Calculated properties

Calculations on rock-salt lithium fluoride (+0.8% uniaxial strain along [001]) with PET-OMat-S (machine-learned potential) yield an energy relative to the unstrained structure of 0.128 meV atom⁻¹ and an applied uniaxial stress (σ > 0 for tension) of 0.611 GPa.